Calculated properties

Formula; Symmetry; Theory; Remark; Energy of mixing ΔE_mix (reference states: BeF2 and ZnF2, both in space group P6222) [meV atom⁻¹]
Be2ZnF6; C222; PBE; doubtful: it includes the strain energy of another functional's geometry; -0.690